When GeSY (100) (space group P4/nmm) (11.2 Å film) is calculated with HSE06 (remark: doubtful: it includes the strain energy of another functional's geometry), the specific surface energy is 1.13 J m-2.

We ran PBEsol on the (11-20) surface of HfZrN2 (space group P-6m2) (9.4 Å film) and found that its specific surface energy is 2.82 J m-2.

When a (10-10) slab of triiron aluminide (Fe3Al) (space group P6_3/mmc) (8.8 Å film) is calculated with LDA (remark: doubtful: it includes the strain energy of another functional's geometry), the specific surface energy is 2.41 J m-2.

We ran HSE06 on Ca2MgO3 (11-20) (space group P-3m1) (4.9 Å film) and found that its specific surface energy is 1.73 J m-2.

We ran r2SCAN on As3Ga6P2Sb (010) (space group Cm) (17.9 Å film) and found that its specific surface energy is 0.65 J m-2.

We ran N12-SX on ordered HgS0.5Te0.5 (110) (space group I-42d) (4.4 Å film) (remark: doubtful: it includes the strain energy of another functional's geometry) and found that its specific surface energy is 0.05 J m-2.

When the (110) surface of Sc3Rh2Pt (space group P4/mmm) (9.1 Å film) is calculated with AM05 (remark: doubtful: it includes the strain energy of another functional's geometry), the specific surface energy is 1.69 J m-2.

When ordered In0.25Al0.75As0.25Sb0.75 (010) (space group Cm) (6.5 Å film) is calculated with r2SCAN, the specific surface energy is 0.61 J m-2.

We ran r2SCAN+rVV10 on the (001) surface of pyrite-type FeTe2 (space group Pa-3) (9.3 Å film) and found that its specific surface energy is 1.00 J m-2.

When a (001) slab of lanthanum vanadate (LaVO4) (space group I4_1/a) (11.9 Å film) is calculated with HSE06, the specific surface energy is 0.61 J m-2.

We ran rigid-ion Morse (force field) on ilmenite-type zinc metastannate (11-20) (5.3 Å film) and found that its specific surface energy is 1.77 J m-2.

We ran mBEEF on a (100) slab of cesium tetrafluoroantimonate(III) (CsSbF4) (space group C2) (3.8 Å film) (remark: doubtful: it includes the strain energy of another functional's geometry) and found that its specific surface energy is 0.14 J m-2.

We ran SCAN+rVV10 on the (110) surface of MgHfPt2Sb2 (space group I-42d) (11.1 Å film) (remark: doubtful: it includes the strain energy of another functional's geometry) and found that its specific surface energy is 1.63 J m-2.

When ordered Mg2In2.5Ga0.5 (101) (space group P4/mmm) (12.8 Å film) is calculated with HSE12s (remark: doubtful: it includes the strain energy of another functional's geometry), the specific surface energy is 0.65 J m-2.

We ran r2SCAN on TaTi2Zn (110) (space group P4/mmm) (4.5 Å film) and found that its specific surface energy is 2.05 J m-2.

When the (100) surface of MgCdZnTe3 (space group Imm2) (8.9 Å film) is calculated with r2SCAN, the specific surface energy is 0.31 J m-2.

When Fe5Ti4V (110) (space group P4/mmm) (8.2 Å film) is calculated with PBEsol, the specific surface energy is 2.73 J m-2.

We ran r2SCAN+SOC on InLa4Te3 (100) (space group I4/mmm) (12.8 Å film) (remark: doubtful: it includes the strain energy of another functional's geometry) and found that its specific surface energy is 0.52 J m-2.

We ran LDA on the (100) surface of Sc2MnRh3 (space group Cmmm) (6.5 Å film) (remark: doubtful: it includes the strain energy of another functional's geometry) and found that its specific surface energy is 2.28 J m-2.

When the (010) surface of KCNS (space group Pbcm) (13.1 Å film) is calculated with PBEsol, the specific surface energy is 0.18 J m-2.

We ran LDA on orthorhombic nickel diselenide (100) (7.3 Å film) (remark: doubtful: it includes the strain energy of another functional's geometry) and found that its specific surface energy is 1.04 J m-2.

We ran r2SCAN on AgFe2Pd8 (100) (space group C2/m) (19.8 Å film) and found that its specific surface energy is 1.89 J m-2.

When AuCaSr2 (010) (space group Pnma) (10.3 Å film) is calculated with r2SCAN, the specific surface energy is 0.44 J m-2.

We ran PET-MAD-S 1.6 (machine-learned potential) on AlAuS2 (010) (space group P2/c) (10.6 Å film) and found that its specific surface energy is 0.23 J m-2.